Simulation summary

ωB97X-D3(BJ) run on saddle point for the gas-phase Ta(NH2)2Cl3 + NH3 → Ta(NH2)3Cl2 + HCl protonolysis reaction, singlet path finished: Ta-Cl distance (breaking bond) = 3.58 Å, Ta-Cl Mayer bond order (breaking bond) = 0.14, H-N distance (breaking bond) = 1.44 Å, H-N Mayer bond order (breaking bond) = 0.28, Ta-N distance (forming bond) = 2.09 Å, Ta-N Mayer bond order (forming bond) = 0.88
ωB97X-D3(BJ) run on the gas-phase ligand exchange TaH2Cl3 + SiH4 → TaH3Cl2 + SiH3Cl finished: Ta-Cl distance (reacting bond in the first reactant) = 2.28 Å, Ta-Cl Mayer bond order (reacting bond in the first reactant) = 1.21, Hirshfeld charge on the Ta in the first reactant = 0.57 e, Si-H distance (reacting bond in the second reactant) = 1.48 Å, Si-H Mayer bond order (reacting bond in the second reactant) = 0.96, Hirshfeld charge on the Si in the second reactant = 0.29 e